Computed values

- monoclinic HfO2 (P21/c), Hg on Hf's site, net spin 1 μB at charge -3 and 0 μB at charge -4, in a metastable form at charge -4: r2SCAN meta-GGA (remark: one charge is never the lowest (negative U); one vibration describes it poorly; such barriers missed their lab check, and real ones can be far lower) classical capture barrier from the configuration-coordinate curves (electron capture at charge -3) 0.61 eV
- Au vacancy on Al-terminated P21/m AuAl(001), ideal surface cut, minimum-energy termination, setting with β = 92°: DFT (PBEsol) (remark: not checked against measurements; its lowest form is Au vacancy plus Al on Au's site plus Au on Al's site; may depend on the cell's size; this ideal face wouldn't be stable in equilibrium) effective formation energy (against the bulk, stoichiometric crystal at 300 °C) -0.37 eV
- amorphous In-Zn oxide (In:Zn = 2:1), O atom (bonded to 3 In; 3.79 Å from the defect) at interstitial H (charge -1; as a hydroxyl; nearest metals Zn at 2.3 Å, Zn at 2.5 Å, In at 2.7 Å, In at 2.9 Å and In at 2.9 Å): LAK on r2SCAN geometries (remark: such values missed their lab check; a learned potential made the glass; it may ionize in a larger cell; metals trap two of the electrons, and in HSE06 such forms are almost never as stable as charge +1; includes a lasting rearrangement of the glass) quadrupole coupling C_Q of ¹⁷O 3.59 MHz
- Si-terminated NbSi₂(10-12) slab with W substituted at one Si site 1.9 Å below the surface: RPBE on rescaled rev-vdW-DF2 geometries (remark: the same calculation in rev-vdW-DF2 missed its lab check on pure metals) substitution energy (W taken from solid W, Si returned to solid Si) 2.04 eV, segregation energy (from the like site 4.1 Å deep, negative if this site is favored) -0.31 eV